Computed values

| Formula | Symmetry | System | Functional | Remark | Result |
|---|---|---|---|---|---|
| silicon-I | - | complex formed by a substitutional Ga atom and a Si self-interstitial | HSE06 hybrid DFT | Ga_Si–Si_i(+1) has rearranged away from the named sites | defect magnetic moment μ in the q = +1 state 0 μ_B |
| α-germanium | - | complex formed by a substitutional B atom and a substitutional In atom | HSE06 hybrid DFT | - | defect magnetic moment μ in the q = -2 state 0 μ_B |
| alpha-alumina | R-3c, no. 167 | complex formed by Al-site Ge and Al-site Hf | HSE06 hybrid DFT | - | defect magnetic moment μ in the q = +2 state 0 μ_B; defect magnetic moment μ in the q = 0 state 0 μ_B; defect magnetic moment μ in the q = -1 state 1 μ_B; defect magnetic moment μ in the q = -2 state 0 μ_B |
| α-quartz silica | - | complex formed by Si-site Mg and Na at an interstitial site | HSE06 hybrid DFT | - | defect magnetic moment μ in the q = 0 state 1 μ_B; defect magnetic moment μ in the q = -1 state 0 μ_B |